DFT results

According to DFT-HSE06, the neutral Zn vacancy (V_Zn) (site 5 of 5) in CdZn5SSe5 (space group Cm, No. 8) (36-atom cell) (remark: doubtful: the k-mesh, or the interpolation on it, may be too coarse) has a total magnetic moment per cell of 2 μ_B and a maximum local spin moment of 0.239 μ_B.
At the vdW-DF2 level, a neutral O vacancy in BaRhBiO6 (space group P312) (27-atom cell) shows a total magnetic moment per cell of 4 μ_B and a maximum local spin moment of 0.806 μ_B.
At the DFT-PBEsol level, substitutional Sb on the Pb site (Sb_Pb) in a sheet of CaPb2O2Cl2 (1 in 10) shows a total magnetic moment per cell of 1 μ_B and a maximum local spin moment of 0.129 μ_B.
At the r2SCAN+D3(BJ) level, substitutional Se on the I site (Se_I) (site 3 of 4) in HgI2Cl (space group P1, No. 1) (1 in 16) shows a total magnetic moment per cell of 1 μ_B and a maximum local spin moment of 0.424 μ_B.
At the DFT-PBEsol level, substitutional Zn on the W site (Zn_W) in barium tungstate (space group C2/c, No. 15) (1 in 4) shows a total magnetic moment per cell of 4 μ_B and a maximum local spin moment of 0.762 μ_B.
According to GAM, the neutral H vacancy (V_H) (site 1 of 2) in CaH4SeO6 (space group C2/c, No. 15) (24-atom cell) has a total magnetic moment per cell of 0.999 μ_B and a maximum local spin moment of 0.713 μ_B.
At the mTASK level, substitutional W on the Al site (W_Al) in YAP (yttrium orthoaluminate) (1 in 8) shows a total magnetic moment per cell of 3 μ_B.
According to DFT-HSE06, a neutral B interstitial defect (B_i) in MnPd14Ag (space group P4/mmm, No. 123) (32-atom cell) (remark: doubtful) has a total magnetic moment per cell of 15.85 μ_B.
At the LAK level, substitutional Ag on the Al site (Ag_Al) in orthorhombic perovskite scandium aluminate (1 in 8) shows a total magnetic moment per cell of 2 μ_B and a maximum local spin moment of 0.807 μ_B.
At the r2SCAN+rVV10 level, P substituting for S in SnS2 (space group C2/m) (1 in 24) shows a total magnetic moment per cell of 1 μ_B and a maximum local spin moment of 0.548 μ_B.
According to DFT (LDA), the neutral Bi vacancy (V_Bi) in ScBi2S4Br (space group C2/m, No. 12) (48-atom cell) has a total magnetic moment per cell of 1.004 μ_B.
At the vdW-DF-cx+U level, a neutral Li interstitial (Li_i) in Li2MnTeO6 (space group C2, No. 5) (30-atom cell) shows a total magnetic moment per cell of 10 μ_B and a maximum local spin moment of 3.499 μ_B.
At the r2SCAN+D3(BJ) level, substitutional Ga on the Zn site (Ga_Zn) in MgZnS2 (space group P-4m2, No. 115) (1 in 8) shows a total magnetic moment per cell of 0.958 μ_B and a maximum local spin moment of 0.263 μ_B.
According to DFT (LDA), substitutional Cl on the O site (Cl_O) (next to 1 Al and 3 Ga) in ScGaAl2O6 (space group P-3m1, No. 164) (16.7% Cl) (remark: doubtful: the moment doesn't fit the electron count, so bands are partly filled on this k-mesh) has a total magnetic moment per cell of 0.506 μ_B and a maximum local spin moment of 0.140 μ_B.
At the HLE17 level, substitutional Rh on the Ge site (Rh_Ge) in pyrite-type GeN2 (space group Pa-3, No. 205) (1 in 16) shows a total magnetic moment per cell of 0.996 μ_B and a maximum local spin moment of 0.272 μ_B.
According to DFT-r2SCAN, a neutral H vacancy (site 3 of 4) in ZnN2H4Te (space group P21) (32-atom cell) has a total magnetic moment per cell of 1 μ_B.
According to revTPSS, Ti substituting for V in AlVO4 (space group F-43m) (25% Ti) has a total magnetic moment per cell of 1 μ_B and a maximum local spin moment of 0.154 μ_B.
According to r2SCAN+rVV10, substitutional Fe on the Ta site (Fe_Ta) in fergusonite lutetium tantalate (space group C2/c, No. 15) (1 in 4) has a total magnetic moment per cell of 3 μ_B and a maximum local spin moment of 2.401 μ_B.
According to DFT-HSE06, a neutral P vacancy (next to 1 Ga and 3 In) in In5GaP6 (space group C222) (24-atom cell) (remark: doubtful) has a total magnetic moment per cell of 0.000 μ_B and a maximum local spin moment of 0.000 μ_B.
At the TASK level, Pt substituting for Si in Zn2SiO4 (space group I-42d) (1 in 4) shows a total magnetic moment per cell of 1.998 μ_B and a maximum local spin moment of 0.976 μ_B.
At the DFT (LDA) level, a neutral Ba interstitial (Ba_i) in BaIrAlO6 (space group P312, No. 149) (54-atom cell) (remark: doubtful: a missing or small moment may come from starting with too little spin, or none) shows a total magnetic moment per cell of 0.000 μ_B and a maximum local spin moment of 0.000 μ_B.
According to DFT (LDA), substitutional P on the S site (P_S) (site 1 of 7) in Hf3ZrS7Se (space group P3m1, No. 156) (1 in 28) (remark: doubtful) has a total magnetic moment per cell of 0.000 μ_B and a maximum local spin moment of 0.000 μ_B.
According to DFT-r2SCAN, substitutional Sb on the Hg site (Sb_Hg) (site 2 of 2) in MgHgZnS3 (space group P3m1, No. 156) (1 in 6) (remark: doubtful: the moment doesn't fit the electron count, so bands are partly filled on this k-mesh) has a total magnetic moment per cell of 0.778 μ_B and a maximum local spin moment of 0.085 μ_B.
At the SOGGA11 level, substitutional Au on the Zn site (Au_Zn) in Na2CaZn2O4 (space group C2/m, No. 12) (1 in 6) shows a total magnetic moment per cell of 1 μ_B and a maximum local spin moment of 0.265 μ_B.
According to mBEEF, substitutional Fe on the Al site (Fe_Al) in Nb2AlC MAX phase (space group P63/mmc, No. 194) (12.5% Fe) (remark: doubtful) has a total magnetic moment per cell of 3.271 μ_B.
According to HISS, Pr substituting for Ce in CsCeCuS3 (space group Cmcm) (1 in 6) has a total magnetic moment per cell of 1 μ_B and a maximum local spin moment of 1.793 μ_B.
At the SOGGA level, substitutional Br on the Se site (Br_Se) (site 1 of 2) in Li2BaSiSSe3 (space group Cm, No. 8) (1 in 12) shows a total magnetic moment per cell of 0.997 μ_B and a maximum local spin moment of 0.232 μ_B.
At the PBEsol+SOC level, substitutional P on the Se site (P_Se) in AuGaSe2 (space group P42/m, No. 84) (1 in 16) shows a total magnetic moment per cell of 0.990 μ_B, a maximum local spin moment of 0.265 μ_B and a maximum absolute local orbital moment of 0.052 μ_B.
At the AM05 level, the neutral H vacancy (V_H) in Cs2NaMnH6 (space group P-3m1, No. 164) (30-atom cell) shows a total magnetic moment per cell of 9 μ_B and a maximum local spin moment of 4.042 μ_B.
At the MS1 level, substitutional Ir on the In site (Ir_In) in zinc-blende indium(III) phosphide (space group F-43m, No. 216) (1 in 16) (remark: doubtful: the moment doesn't fit the electron count, so bands are partly filled on this k-mesh) shows a total magnetic moment per cell of 0.667 μ_B and a maximum local spin moment of 0.242 μ_B.
According to DFT-r2SCAN, substitutional Bi on the Te site (Bi_Te) (site 1 of 2) in Li2In2STe3 (space group C2, No. 5) (1 in 12) has a total magnetic moment per cell of 1 μ_B and a maximum local spin moment of 0.390 μ_B.
According to DFT-r2SCAN, substitutional Zn on the Li site (Zn_Li) (site 3 of 3) in lithium orthotantalate (space group P2/c, No. 13) (1 in 12) has a total magnetic moment per cell of 0.998 μ_B and a maximum local spin moment of 0.310 μ_B.